Simulation summary

According to G0W0@ωB97X-D3(BJ)//ωB97X-D3(BJ), gaseous n-C5H12 (name: pentane) has an IE of occupied level 7, numbered from the top with degenerate levels merged of 14.1 eV, an IE of occupied level 8, numbered from the top with degenerate levels merged of 14.1 eV, an IE of occupied level 9, numbered from the top with degenerate levels merged of 15.2 eV, an IE of occupied level 10, numbered from the top with degenerate levels merged of 16.3 eV, an IE of occupied level 11, numbered from the top with degenerate levels merged of 19.3 eV and an IE of occupied level 12, numbered from the top with degenerate levels merged of 20.0 eV. At the G0W0@ωB97X-D3(BJ)//ωB97X-D3(BJ) level, gaseous FeI3 (name: iron triiodide) (remark: not checked against measurements) shows an IE of occupied level 7, numbered from the top with degenerate levels merged of 10.5 eV, an IE of occupied level 8, numbered from the top with degenerate levels merged of 10.8 eV, an IE of occupied level 9, numbered from the top with degenerate levels merged of 11.1 eV, an IE of occupied level 10, numbered from the top with degenerate levels merged of 11.2 eV, an IE of occupied level 11, numbered from the top with degenerate levels merged of 12.4 eV and an IE of occupied level 12, numbered from the top with degenerate levels merged of 12.7 eV. According to G0W0@ωB97X-D3(BJ)//ωB97X-D3(BJ), gaseous AsHEt (name: ethylhydridoarsenic) (remark: not checked against measurements) has an IE of occupied level 7, numbered from the top with degenerate levels merged of 15.0 eV, an IE of occupied level 8, numbered from the top with degenerate levels merged of 15.7 eV, an IE of occupied level 9, numbered from the top with degenerate levels merged of 18.1 eV, an IE of occupied level 10, numbered from the top with degenerate levels merged of 18.9 eV, an IE of occupied level 11, numbered from the top with degenerate levels merged of 20.9 eV and an IE of occupied level 12, numbered from the top with degenerate levels merged of 21.1 eV. At the G0W0@ωB97X-D3(BJ)//ωB97X-D3(BJ) level, gaseous Te(SH) (name: (sulfanyl)tellurium) (remark: not checked against measurements) shows an IE of occupied level 7, numbered from the top with degenerate levels merged of 11.9 eV, an IE of occupied level 8, numbered from the top with degenerate levels merged of 14.4 eV, an IE of occupied level 9, numbered from the top with degenerate levels merged of 18.3 eV, an IE of occupied level 10, numbered from the top with degenerate levels merged of 19.2 eV and an IE of occupied level 11, numbered from the top with degenerate levels merged of 23.4 eV. At the G0W0@ωB97X-D3(BJ)//ωB97X-D3(BJ) level, gaseous MoF5(OH) (name: pentafluoro(hydroxo)molybdenum) (remark: not checked against measurements) shows an IE of occupied level 7, numbered from the top with degenerate levels merged of 18.0 eV, an IE of occupied level 8, numbered from the top with degenerate levels merged of 18.9 eV, an IE of occupied level 9, numbered from the top with degenerate levels merged of 20.2 eV, an IE of occupied level 10, numbered from the top with degenerate levels merged of 32.7 eV, an IE of occupied level 11, numbered from the top with degenerate levels merged of 36.5 eV and an IE of occupied level 12, numbered from the top with degenerate levels merged of 37.3 eV. At the G0W0@ωB97X-D3(BJ)//ωB97X-D3(BJ) level, gaseous FeH(CO)3 (name: tricarbonylhydridoiron) (remark: not checked against measurements) shows an IE of occupied level 7, numbered from the top with degenerate levels merged of 10.5 eV, an IE of occupied level 8, numbered from the top with degenerate levels merged of 10.5 eV, an IE of occupied level 9, numbered from the top with degenerate levels merged of 14.7 eV, an IE of occupied level 10, numbered from the top with degenerate levels merged of 15.0 eV, an IE of occupied level 11, numbered from the top with degenerate levels merged of 16.1 eV and an IE of occupied level 12, numbered from the top with degenerate levels merged of 16.3 eV. According to G0W0@ωB97X-D3(BJ)//ωB97X-D3(BJ), gaseous Nb(NtBu)Br2 (name: dibromo(tert-butylimido)niobium) (remark: not checked against measurements) has an IE of occupied level 7, numbered from the top with degenerate levels merged of 11.1 eV, an IE of occupied level 8, numbered from the top with degenerate levels merged of 11.9 eV, an IE of occupied level 9, numbered from the top with degenerate levels merged of 12.4 eV, an IE of occupied level 10, numbered from the top with degenerate levels merged of 12.6 eV, an IE of occupied level 11, numbered from the top with degenerate levels merged of 12.9 eV and an IE of occupied level 12, numbered from the top with degenerate levels merged of 13.5 eV. At the G0W0@ωB97X-D3(BJ)//ωB97X-D3(BJ) level, gaseous Zn(SH) (name: (sulfanyl)zinc) (remark: not checked against measurements) shows an IE of occupied level 7, numbered from the top with degenerate levels merged of 21.9 eV.